Compound	Symmetry	System	Functional	Work function Φ [eV]
Fe4Ni5Zn	Pmmm	(015) surface	r2SCAN	4.87
(001) PrRuAl$_4$ surface	Pmma	-	r2SCAN	3.44
(101) orthorhombic YPdAl surface	-	-	r2SCAN	3.06
(100) Ra$_2$Ge surface	Pnma	-	r2SCAN	1.99
(110) trimanganese silicide surface	I$\bar{4}$	-	r2SCAN	4.19
ScGa	Cmcm	(010) surface	r2SCAN	3.27
Y2Ir3Si	R-3m	(01-15) surface	r2SCAN	3.55
(10$\bar{1}$2) Sc$_3$TaN$_4$ surface	P6$_3$/mmc	-	r2SCAN	3.09
(20$\bar{2}$1) Mn$_3$Sn$_2$Ge surface	P6/mmm	-	r2SCAN	4.42
(151) Fe$_5$Ni surface	Cmmm	-	r2SCAN	4.38
(061) SmMnSi$_2$ surface	Cmcm	-	r2SCAN	3.87
(010) Zr$_2$CuSi$_4$ surface	Cmcm	-	r2SCAN	4.10
Fe3Co7	P4/mmm	(105) surface	r2SCAN+rVV10	4.98
(201) V$_4$C$_3$ surface	Cmmm	-	r2SCAN	4.25
(101) bismuth manganite surface	Pnma	-	r2SCAN	3.68
Tb3Ga8	Immm	(110) surface	r2SCAN	3.99
(101) SmPdSb$_2$ surface	P4/nmm	-	r2SCAN	4.56
(301) Ta$_2$NbB$_2$ surface	P4/mbm	-	r2SCAN	4.09
(10$\bar{1}$) Sc$_3$AsTe$_2$ surface	C2/m	-	r2SCAN+rVV10	3.46
(01$\bar{1}$4) Ba$_3$Pt$_2$Zn$_2$As$_4$ surface	P$\bar{3}$m1	-	r2SCAN	3.68
Mn7F16	C2/m	(001) surface	r2SCAN	5.39
(114) Mg$_2$ZrCu surface	I4/mmm	-	r2SCAN	3.75
Sc2Pt4Al3	Cmce	(101) surface	r2SCAN	4.55
(21$\bar{3}$0) CaNb$_2$N$_3$ surface	P6$_3$/mcm	-	r2SCAN	2.80